Simulation summary

| Formula | Space group | Case | Method | Remark | Result | experimental value |
|---|---|---|---|---|---|---|
| Lu2ZnSe4 | R-3m, No. 166 | - | r2SCAN | - | bulk modulus 62 GPa | - |
| PbZrSiO5 | C2/c, No. 15 | - | r2SCAN | - | formation energy -2.9 eV per atom | - |
| SnIrI5 | P-1, No. 2 | no spin | r2SCAN | - | volume 43 Å³ per atom | - |
| Bi3InS6 | Ia-3 | - | r²SCAN+rVV10 | - | formation energy -0.5 eV per atom | - |
| P2O3 | P21, No. 4 | - | r²SCAN+rVV10 | - | density 2.53 g/cm³; energy above competing phases 46 meV/atom; cohesive energy 4.90 eV/atom | P2O3 (P21/m): density 2.135 g/cm³ (294 K, dilatometry), cohesive energy 4.5538 eV per atom (enthalpy of atomisation at 298.15 K) |
| Al2Te3 | Cmc21 | (100) surface | r2SCAN | - | ionization energy 6.2 eV | - |
| ZnAlPS | Pna21, No. 33 | - | HSE06 | - | calculated least direct gap 3.58 eV | - |
| Pb2O3 | R-3, No. 148 | - | DD-r²SCANH with spin-orbit coupling | - | excess of the least direct gap over the band gap by DD-r2SCANH 0.43 eV | - |
| Ge4TeSe3 | R-3m | - | r²SCAN+rVV10 | - | density 5.42 g/cm³; energy above competing phases 6 meV/atom; cohesive energy 3.55 eV/atom | - |
| BaIr2Zn2 | I4/mmm, No. 139 | - | r2SCAN | - | volume 20 Å³ per atom | - |
| TlAl7Cr7SnSb8O48 | C2, No. 5 | - | r²SCAN+U | - | formation energy -2.2 eV per atom | - |
| Y2Ge5 | Pmmn | (112) surface, slab: large | learned potential, on a structure that it relaxed and DFT didn't | - | adsorption energy of O by a learned potential, on a structure that it relaxed and DFT didn't -1.06 eV | - |
| La11ScZn12Si12 | R32, No. 155 | - | r2SCAN | - | bulk modulus 80 GPa | - |
| CaBeO2 | I-42d, No. 122 | - | r2SCAN | - | magnetic moment 0.0 μB per atom | - |
| Ra2SnO4 | I4/mmm, No. 139 | - | HSE06 | - | formation energy -2.3 eV per atom | - |
| Ti3Pt2CuInSn2 | Imm2 | - | r2SCAN | - | formation energy -0.7 eV per atom | - |
| Ni34Zn12N11 | Amm2 | - | r2SCAN | - | formation energy -0.1 eV per atom | - |
| URu2Si2 | I4/mmm, No. 139 | - | r2SCAN | the magnetic order is undecided | magnetic moment 0.5 μB per atom | - |
| BaAuAs | P63/mmc | - | r2SCAN | - | bulk modulus 58 GPa | - |
| GdGe26Si26P | R3m, No. 160 | - | r2SCAN | - | volume 22 Å³ per atom | - |
| Fe3Pd5 | Cmmm, No. 65 | neutral missing Pd atom, Pd-rich | r2SCAN | - | formation energy 1.6 eV | - |
| CsRu2Sb2 | I4/mmm, No. 139 | - | r2SCAN | - | volume 28 Å³ per atom | - |
| Sr4GaSn11O16 | P1, No. 1 | - | HSE06 | - | formation energy -1.7 eV per atom | - |
| CsNbTe3 | C2221, No. 20 | - | r²SCAN+rVV10 | - | calculated band gap 0.0 eV | - |